DFT results

Within PBEsol, ordered Mg₀.₄Cd₀.₂Zn₀.₄Se (#160) (+1% biaxial strain in the (0001) plane) (remark: doubtful) is found to have a static dielectric constant κ of 9.5.
γ-Y₂Si₂O₇ (#14) was studied in PBEsol, where its static dielectric constant κ equals 9.8.
Within PBEsol, Cd1 Mg2 S2 Se1 (#36) is found to have a static dielectric constant κ of 7.8.
TaGaF₆ (tantalum gallium fluoride) (#225) was studied in PBEsol, where its static dielectric constant κ equals 9.6.